DFT results

trigonal ZrVN in P3m1 by MACE-MPA-0 (machine-learned potential) -> bulk modulus K 140 GPa
orthorhombic MgCdHgSe3 in Imm2 by PBEsol -> bulk modulus K 50 GPa
triclinic SrAu2SiS3Se in P1 by r2SCAN -> bulk modulus K 26 GPa
Sr4Rh4PbSi3 in I4mm by PBEsol -> bulk modulus K 34 GPa